Calculations on the aqueous oxidation of the Si-H bond of SiH(SiH3)2-H (a cluster model of silicon) by Cl2 (3 further explicit waters, etchant at 1 mol/L, one-step oxidation) with r2SCAN-D4/SMD//B3LYP-D4 (remark: this method missed its lab check) yield a G_rel of the reactant complex (RC) at 25 °C, with the infinitely separated reactants set to zero of 29.9 kJ mol⁻¹, a Gibbs energy of the transition state relative to the separated reactants (Si-O forms, H-Cl forms, Si-H breaks, Cl-Cl breaks and 2 H transfers, 25 °C) of 43.5 kJ/mol and a Gibbs free energy change from the separated reactants to the product complex at 25 °C of -283.0 kJ mol⁻¹. With rev-vdW-DF2, we obtain for O2 adsorbed on Rh(111) precovered with 1.9 (EtCp) per nm² (1.57 nm² cell) (remark: this method missed its lab check on clean surfaces) a surface binding energy of the adsorbate, E_b (negative if bound) of -1.97 eV. With rev-vdW-DF2//r2SCAN+rVV10, we obtain for the reaction O-[C4H12NSi]* + Ta(NMe2)5 → O-Ta(NMe2)4* + [C4H12NSi]NMe2 (Ta(NMe2)5 = pentakis(dimethylamido)tantalum) at a full inhibitor layer of bis(dimethylamino)dimethylsilane (bound by SiMe2(NMe2)2 + H* → SiC4H12N* + C2H7N; 2.1 per nm²), less one molecule per cell, on amorphous SiO2 surface with an OH density of 4.1 nm⁻² (1.45 nm² surface unit cell) (remark: not checked against measurements; one patch of a glass that a learned potential made; the reference layer relaxed to a lower form; the slab has a lower form) an E(adsorbed products) − E(separated reactants) of 0.38 eV and a ΔE_rxn (separated reactants → separated products) of 0.04 eV. With r²SCAN, we obtain for an extra H atom in amorphous W2N (in one cell, at the most stable site, with nearby atoms W 1.85, W 1.88, W 1.94 Å away) (remark: a learned potential made the glass) a lowest of the three H vibrational frequencies with host atoms fixed of 1089 cm⁻¹, a H vibrational frequency (host atoms fixed, middle of three modes) of 1216 cm⁻¹ and a frequency of the highest of three localized H vibrations with the host held fixed of 1452 cm⁻¹. Calculations on F-43m InP containing 6.1×10²⁰ cm⁻³ of Si_P defects (3.12% of P sites) (ordered neutral dopants, r2SCAN+rVV10 lattice parameters of the pristine host, spin-orbit coupling neglected) with r²SCAN (remark: not checked against measurements) yield a ΔE on doping of the lowest split VBM level of -0.534 eV, a spectral weight (SW) of the lowest of the levels split from the top of the valence band of 10 %, a change in energy with doping of the next-to-lowest level arising from valence band edge splitting of 0.142 eV and a share of the valence-band-edge spectral weight in the second-lowest split level of 89 %. Calculations on a polycrystalline RuAl line of CsCl type with a 1 nm non-conducting liner (trench AR 2, 295 K, non-specular walls, grains one line-width long) with LAK + a Boltzmann-Landauer line model (remark: not checked against measurements; some of the line model's inputs missed their lab checks; the grain boundaries' resistance may not be converged; a grain boundary is taken without spin, though a magnetic state lies lower; another form of a grain boundary would change it) yield a resistance per unit length for a 8 nm wide trench of 4590 Ω/μm, a resistance per unit length for a 10 nm wide trench of 2170 Ω/μm, a resistance per unit length for a 15 nm wide trench of 619 Ω/μm, a resistance per unit length for a 20 nm wide trench of 271 Ω/μm, a resistance per unit length for a 50 nm wide trench of 25.4 Ω/μm and a resistance per unit length for a 12 nm wide trench of 1220 Ω/μm. Calculations on CH3CHCHC(ads) → CH2CHCHC(ads) + H(ads) on Si-terminated CoSi2(111) with harmonic transition-state theory on rev-vdW-DF2 (remark: this method missed its lab check on barriers) yield a log10 k_f(200 °C) in s⁻¹ of 2.1, a log10 k_f(300 °C) in s⁻¹ of 4.1, a log10 k_f(400 °C) in s⁻¹ of 5.5 and a base-10 logarithm of the per-site reverse rate constant in s⁻¹ at 300 °C and unit coverages of 6.1. With DD-RSH-CAM, we obtain for F on O's site in Pb2ZrTiO6 in R3m (on the 9b site with 1 Ti + 1 Zr neighbours at a mean 2.05 Å) a shortest F–Ti bond length, q = +1 of 2.10 Å, an off-centre displacement of the F atom at charge +1 of 0.07 Å, a shortest F–Ti bond length, q = 0 of 2.08 Å and an off-centre displacement of the F atom at charge 0 of 0.13 Å. Calculations on the gas-phase dissociative electron attachment e⁻ + isoprene → CH3C(CH2)CCH2⁻ + H (parent molecule: 2-methyl-1,3-butadiene) with CCSD(T)//ωB97X-D3(BJ) (remark: not checked against measurements) yield a 0 K thermochemical threshold energy of 3.53 eV. With RPBE-D3//r2SCAN+rVV10, we obtain for AlMe3 adsorbed on GaN(0001), with NH2 on three in four of the top Ga atoms and NH3 on the rest (not dissociated, surface concentration 0.95E14 cm-2) (remark: not checked against measurements; the slab has an unscreened polarization field; counts from the monomer, though the vapour can be largely dimers) an adsorption energy, negative when adsorption is favourable of -0.99 eV. Calculations on the surface reaction AlHBr* → AlH* + Br* on the Al-terminated γ-TiAl(110) surface with optB88-vdW//rev-vdW-DF2 (remark: the same calculation in rev-vdW-DF2 missed its lab check) yield an intrinsic activation energy of the surface step, from the adsorbed reactant of 0.19 eV. Calculations on gaseous TaOCl (name: chlorooxotantalum) with binary-encounter-Bethe (BEB) theory on Hartree-Fock orbitals with an ωB97M-V threshold (remark: not checked against measurements; Hartree-Fock's electronic state may differ from DFT's; a ground state's spin is unsure; spin-contaminated; lacks the spin-orbit correction) yield a total cross section for ionization by electron impact at 10 eV of 0.488 Å², a total cross section for ionization by electron impact at 12 eV of 0.960 Å², a total cross section for ionization by electron impact at 15 eV of 1.91 Å², a total cross section for ionization by electron impact at 20 eV of 4.08 Å², a total cross section for ionization by electron impact at 30 eV of 6.72 Å² and a total cross section for ionization by electron impact at 50 eV of 8.72 Å². With r²SCAN, we obtain for interstitial O in amorphous In-Ga-Zn-O with an In:Ga:Zn atomic ratio of 3:1:2 (at a site where it rests at charge 0 as a peroxide ion, with O bonded to Ga at 1.95 Å, Zn at 2.38 Å, and O bonded to Zn at 1.98 Å, In at 2.40 Å, In at 2.50 Å, Fermi level at the conduction band minimum, against ½O2) (remark: a learned potential made the glass; not checked against measurements, and a related check on crystals missed; one site in one model; includes a lasting rearrangement of the glass) a charged-state formation energy (q = -2) of -0.80 eV. With PBE0-D3(BJ), we obtain for the gas-phase reaction MgCp(NHMe) → MgCp + NHMe a d(Mg-N) to the leaving ligand in the reactant of 1.892 Å, a summed Wiberg-Mayer bond order to the departing ligand of 0.45, a relaxed stretching force constant of the bond being broken of 265 N/m, a q_Bader(LG), reactant (LG = leaving group) of -0.84 e and an electronic dissociation energy with fragments kept at their geometries in the reactant of 301 kJ mol⁻¹. Calculations on an unsupported (100) thin film of brookite-phase TiO2 with 6 cation layers (planes indexed in a 9.2 × 5.4 × 5.1 Å lattice, strained by +2% along both in-plane axes, bare surfaces) with PBEsol on r2SCAN+rVV10 geometries (remark: not checked against measurements) yield a surface energy (mean of both faces, relative to the equally strained crystal) of 0.9 J/m^2 and an absolute value of the vacuum-level discontinuity across the film of 0.00 eV. Calculations on HfO2 in P21/c (baddeleyite structure, axes a < b < c, β = 100°, in uniaxial strain normal to (100), lateral lattice held) with r²SCAN yield a volumetric strain at a tensile strain of 1.2% of 1.2 %, a volumetric strain at a tensile strain of 3% of 3.0 %, a volumetric strain at a tensile strain of 6% of 6.0 % and a volumetric strain at a tensile strain of 9% of 9.0 %. Calculations on one Mn atom on free-standing monolayer 1H-WSe2 with one Se vacancy in the upper face (where it lands from above) with r2SCAN+rVV10 yield a Bader partial charge of manganese of 0.55 e, a site-projected moment of Mn (Hirshfeld scheme) of 3.89 μ_B, a net spin moment of 3 μ_B and a distance of closest approach between Mn and W atoms of 2.63 Å. With B2GP-PLYP-D3(BJ)//ωB97X-D3(BJ), we obtain for bond scission in a free TiF3(NH3) molecule to form TiF3 and NH3 (remark: not checked against measurements) a bond strength (BDE, 0 K) of 1.04 eV. With scalar-relativistic MP2, we obtain for an isolated pair of neutral Li and Cr atoms (lowest electronic state found, relative to the separate atoms) (remark: not checked against measurements) an E_int at R = 0.7 Å of 68.58 eV, an E_int at R = 0.8 Å of 42.73 eV, an E_int at R = 0.9 Å of 26.94 eV, an E_int at R = 1 Å of 17.59 eV, an E_int at R = 1.1 Å of 12.23 eV and an E_int at R = 1.2 Å of 8.746 eV. With harmonic transition-state theory on r2SCAN+rVV10//rev-vdW-DF2, we obtain for the reaction Mo(cyclo[C(CHCH3)CHCHCHCHCH])(PhEt)* → Mo(PhEt)* + cyclo[C(CHCH3)CHCHCHCHCH]* on Mo(111) (PhEt: ethylbenzene) (remark: the same calculation in rev-vdW-DF2 missed its lab check on barriers; the barrier may be too low, as DFT didn't follow the whole path) a log10 k_f(200 °C) in s⁻¹ of 7.4, a log10 k_f(300 °C) in s⁻¹ of 8.3, a log10 k_f(400 °C) in s⁻¹ of 9.0 and a base-10 logarithm of the per-site reverse rate constant in s⁻¹ at 300 °C and unit coverages of 6.4. Calculations on a single Co atom adsorbed on Ir(100) with r2SCAN+rVV10 (remark: this method missed its lab check on barriers) yield an activation energy for adatom hopping along the easiest direction of 0.920 eV. Calculations on one Ti atom on a free-standing 1H-WS2 sheet missing one complete WS_6 trigonal prism with RPBE on r2SCAN+rVV10 geometries (remark: the same calculation in r2SCAN+rVV10 missed its lab check; includes a lasting relaxation of the sheet; the empty opening is metastable) yield a depth of the deepest binding site below the free-atom energy (positive if bound) of 7.29 eV, an energy at the penetration transition state, referenced to the free atom of -7.11 eV, an energy change from an adatom on the pristine sheet to the most stable site of -5.75 eV and an energy at the through-sheet saddle point with respect to an adatom on the defect-free sheet of -5.57 eV. With LAK on r2SCAN geometries, we obtain for a Zn atom (neighbours O at 1.90, 1.93, 1.98 and 2.03 Å; nearest metal Ga at 2.99 Å; 2.45 Å from the defect) at interstitial H (charge +1; as a hydroxyl; nearest metals Ga at 2.3 Å, Zn at 2.5 Å, Zn at 2.5 Å, In at 2.6 Å and Zn at 2.7 Å) in glassy InGaZnO4 (remark: such values missed their lab check; a learned potential made the glass) a ⁶⁷Zn NQCC (C_Q) of 21.1 MHz and a η_Q of 0.34. Calculations on the gas-phase reaction SnMe3Cl → SnMe3 + Cl with PBE0-D3(BJ) yield a bond dissociation enthalpy at 298 K of 412.3 kJ mol⁻¹ and a reaction entropy ΔS_r (298 K, 1 bar) of 133 J/(mol K).